HSE06 at r2SCAN's lattice run on hexagonal La2O3 (P-3m1), Al on La's site next to N on O's site, charge +2, at a 4-fold site of O, C1 symmetry finished: bond length N-O (at the defect) = 1.361 Å, mean distance from Al to 3 O neighbours (for the defect's Al) = 1.783 Å
optB88-vdW//rev-vdW-DF2 run on the reaction CH3OH* → CH3* + OH* on Hf/N-terminated HfN(100) (remark: not checked against measurements) finished: reaction energy (each species adsorbed separately) = -2.21 eV
ωB97M-V/SMD//B3LYP-D4 run on Si-Cl bond cleavage in Si(SiH3)3-Cl (cluster model of halogen-etched Si) by aqueous OH⁻, 1 M etchant, +2 explicit H2O, direct reaction, no adduct formed (remark: this method missed its lab check) finished: electronic energy of the reactant complex relative to the separated reactants = -24.7 kJ/mol, electronic energy of the product complex relative to the separated reactants = -147.8 kJ/mol
HSE06 on r2SCAN geometries run on a-In-Zn-O (cation ratio In:Zn = 1:2), H atom (neighbours Zn at 1.63 Å (which has 3 O), Zn at 1.70 Å (3 O); nearest O at 2.48 and 2.68 Å) at an O vacancy holding one H (charge -1; as H on metal; the missing O was bonded to 5 Zn; nearest metals Zn at 1.8 Å, Zn at 1.9 Å, Zn at 2.1 Å, Zn at 2.2 Å and Zn at 2.3 Å) (remark: such values missed their lab check, which had only other elements; a learned potential made the glass; it may ionize in a larger cell; metals trap two of the electrons, and in HSE06 such forms are almost never as stable as charge +1) finished: quadrupole coupling C_Q of ²H = 0.062 MHz, field-gradient asymmetry η = 0.61
rev-vdW-DF2 run on B_ad on CoSi2(110) (mixed Co/Si termination), 1.2 B/nm², most stable site finished: height of B above the clean surface's top atoms = 0.93 Å, distance from B to the nearest Si = 1.91 Å, distance from B to the nearest Co = 1.99 Å, Bader charge of B = -1.13 e
HSE run on O vacancy near the interface of a SiO2 layer on the polar faces of Al0.25Ga0.75N, amorphous SiO2 on Al0.25Ga0.75N(0001) (metal polarity), interface 1, 1.4 Å into the SiO2, site with 1 bonds to Ga and 2 to Si (remark: one site in one model; includes a wider rearrangement of the stack; the carrier is trapped on other atoms nearby; not converged with the cell's size; this method missed its lab check) finished: effective correlation energy U (charge +1) = -0.03 eV, effective correlation energy U (charge 0) = 0.96 eV
LAK on r2SCAN geometries run on amorphous multicomponent oxide with In, Ga and Zn cations in a mole ratio of 4:1:1, In atom (bonded to 6 O; to 5 O without the defect; 2.52 Å from the defect) at interstitial H (charge +1; as a hydroxyl; nearest metals In at 2.5 Å, In at 2.5 Å, In at 2.8 Å, In at 3.0 Å and In at 3.3 Å) (remark: such values missed their lab check, which had only other elements; a learned potential made the glass) finished: quadrupole coupling C_Q of ¹¹⁵In = 269 MHz
PBEsol ΔSCF on r2SCAN+rVV10 geometries run on OH-terminated m-HfO2(-111) (terminal OH: 2.3 nm⁻², bridging OH: 2.3 nm⁻²), Si atom (in Br3Si; bonded to 3 Br, and to 2 O of the surface) of reacted SiBr4 (split into Br3Si (on Hf and O) and Br (on Hf)), adsorbate coverage of 0.76 per nm² (remark: its lab check passed, but had no case like this; other products may be lower) finished: core-level Si 2p3/2 binding energy (from the vacuum level of the adsorbate-free surface, calibrated to one measured line) = 107.91 eV